1. ordered Sn0.0625Ge0.375Si0.5625 (Pm, No. 6), P replacing Si (site 1 of 9), site fraction 1/18: r²SCAN lattice constant a 6.843 Å, lattice constant b 3.936 Å, lattice constant c 12.97 Å, mean distance from the doped site to its 4 nearest neighbours 2.403 Å, change in volume per atom -0.280 %